crystal, case, functional, remark, "O 1s binding energy shift in the initial-state approximation, relative to the O mean in the pristine film [eV]", initial-state ΔBE(O 1s) vs. the same atom without the defect [eV]
low-density a-InGaZnO4 model with ρ = 5.24 g·cm⁻³, "O atom (bonded to 3 In and 1 Ga; 3.06 Å from the defect) at interstitial H (charge +1; as a hydroxyl; nearest metals Zn at 2.4 Å, Zn at 2.4 Å, In at 2.7 Å, In at 2.7 Å and In at 2.7 Å)", r²SCAN, "not checked against measurements; a learned potential made the glass; without the cell's charged background, about 0.2 eV higher per unit of positive charge; with the core hole its sign may differ", 0.05, 0.04